Task: estimate the DD-r²SCAN result for W on C's site in C (space group Fd-3m) (net spin 0 μB at charge +2 and 1 μB at charge +1) (remark: such barriers missed their lab check, and real ones can be far lower).
Answer: classical capture barrier from the configuration-coordinate curves (hole capture at charge +1) 0.34 eV and Marcus capture barrier (hole capture at charge +1) 0.05 eV

Q: What does PBEsol on HSE06 geometries give for Hf on Al's site next to Hf on Al's site in α-Al2O3 (space group R-3c) (charge 0, spin 1, about Ci symmetry, nucleus: Al with 6 O at 1.84 to 2.01 Å, 3.57 Å from the atom with the most spin, mean of 2 alike) (remark: the ground state is unsure)?
A: The quadrupole coupling eQVzz/h of ²⁷Al is -4.67 MHz and the net spin on the atom (in its Voronoi cell) is 0.004 electrons.

Q: What does RPBE give for V_O close to an interface of Si(001)/SiO2/La-doped HfO2 (0.3 Å into the amorphous SiO2 from interface 3, the second interface of SiO2 with HfO2, total charge 0, reaction: the O vacancy + H2 → 2 H on its cations) (remark: one path at one site in one model; not checked against measurements)?
A: The forward barrier is 0.18 eV, the reverse barrier is 1.05 eV and the reaction energy (final less initial state) is -0.87 eV.

Task: estimate the r²SCAN with semicore states result for an O atom (bonded to 1 In and 3 Zn at 1.87 to 2.23 Å) in non-crystalline In-Zn oxide of metal composition In:Zn = 1:3 (sample 7, generated by quenching, no defect introduced) (remark: such values missed their lab check; a learned potential made the glass; the sign means little, as η is near 1).
Answer: quadrupole coupling C_Q of ¹⁷O -2.70 MHz

Q: What does PBEsol on HSE06 geometries give for the complex formed by the O self-interstitial and a Mo-on-In substitution in bixbyite indium oxide (space group Ia-3, cubic) (charge 0, spin 1/2, on the In site with 6 O at a mean 2.19 Å, about C1 symmetry, nucleus: Mo with 7 O at 1.80 to 2.38 Å, part of the defect and with the most spin)?
A: The net spin on the atom (in its Voronoi cell) is 0.587 electrons.

Q: What does PBEsol ΔSCF on r²SCAN+rVV10 geometries give for a C atom (bonded to H and 2 C; one of 3 alike) of intact adsorbed pyridine on Cl/Si0.5Ge0.5(100)-(2×1) with two Cl per dimer, one on each atom (surface concentration Γ = 0.82 nm⁻²) (remark: one random arrangement of the alloy; a bond of the surface opens; less sure, as electrons probably drifted into a level that the hole pulls down)?
A: The core-level C 1s binding energy (from the vacuum level of the adsorbate-free surface, calibrated to one measured line) is 291.27 eV.

Task: estimate the DD-PBE0 on HSE06 geometries result for the complex formed by an As vacancy defect and a B-on-Ga substitution in zinc-blende gallium arsenide (space group F-43m, cubic) (charge 0, spin 1/2, about Cs symmetry, nucleus: Ga with 3 As at 2.50 to 2.62 Å and 1 Ga at 2.86 Å, 4.15 Å from the atom with the most spin, mean of 2 alike) (remark: this charge is never the stable one; rough, as it's sensitive to the k-mesh; the isotropic part lacks core polarization).
Answer: isotropic ⁶⁹Ga hyperfine coupling a 54.2 MHz and axial ⁶⁹Ga hyperfine coupling b (A∥ = a + 2b) 1.26 MHz

Q: What does rev-vdW-DF2 give for cyclo[CCHCHCHCHCHCHCH] adsorbed on the mixed Al/Cu termination of η2-CuAl(001), axes labelled b < c < a (remark: this method missed its lab check)?
A: The formation energy (against CH4(g) and H2(g)) is 8.96 eV.

Q: What does HISS give for an Ag-on-Si substitution in alpha-quartz silica (μ_tot(q = 0) = 1 μB, μ_tot(q = -1) = 0 μB) (remark: a lower electronic state was found; one vibration describes it poorly; from an extrapolated curve; such barriers missed their lab check, and real ones can be far lower)?
A: The classical capture barrier from the configuration-coordinate curves (hole capture at charge -1) is 1.02 eV.

Task: estimate the HSE06 result for interstitial Ag in galena (PbS) (space group Fm-3m) (remark: a lower state may be missing; this method missed its lab check).
Answer: highest stable charge 1 e and lowest stable charge 0.00 e

Q: What does rev-vdW-DF2 give for the band of the W-C stretch of C bonded to O and W (mixed with the skeletal bend at C bonded to O and Ru; 2 modes per cell) at the reacting site after the step W(CO)5* → W(CO)4* + CO* (earlier: W(CO)6 dissociates at its bond to CO) on clean Ru(0001) (A_cell = 1.0 nm²) (remark: such values missed their lab check in r2SCAN+rVV10; the product may have lower forms)?
A: The harmonic wavenumber (intensity-weighted mean) is 418 cm-1.

Q: What does harmonic transition-state theory on optB88-vdW//rev-vdW-DF2 give for the reaction CH3C(CH2)CH2* → tmm* + H* on Al-terminated NiAl(100) (tmm: trimethylenemethane) (remark: the same calculation in rev-vdW-DF2 missed its lab check on barriers)?
A: The log10 of the forward rate constant in s⁻¹ (200 °C) is 5.7, the log10 of the forward rate constant in s⁻¹ (300 °C) is 7.0, the log10 of the forward rate constant in s⁻¹ (400 °C) is 7.9 and the log10 of the backward rate constant in s⁻¹ (300 °C, per site at unit coverages) is 0.5.

Q: What does HSE06 give for S on Si's site near the interface of pseudomorphic Si0.75Ge0.25 on Si(001) (d = 2.1 Å from interface 1 into Si0.75Ge0.25, NN: 4 Si) (remark: one site in one model; this method missed its lab check)?
A: The effective correlation energy U (charge +1) is 0.44 eV.

Q: What does PBEsol give for the band of the S-H stretch of weakly hydrogen-bonded SH bonded to Ge (3 modes per cell) on SH/H-terminated Ge(100)-(2×1) (one of each per dimer, all SH on the same side of the dimer row) (A_cell = 1.3 nm²)?
A: The mean length of the stretching bonds is 1.366 Å.

Q: What does r2SCAN give for zinc blende Zn0.67Mg0.33O doped with Al on 4.17% of cation sites, charge-compensated by cation vacancies on 2.08% of cation sites (zero stress, one Zn29Mg16Al2O48 special quasirandom structure (SQS)) (remark: not checked against measurements)?
A: The energy relative to the wurtzite phase is 35.7 meV per formula unit.

Q: What does r2SCAN give for an In-on-Si substitution in trimolybdenum silicide (space group Pm-3n, cubic) (remark: not checked against measurements)?
A: The solution energy (against bulk In and bulk Si) is 2.11 eV.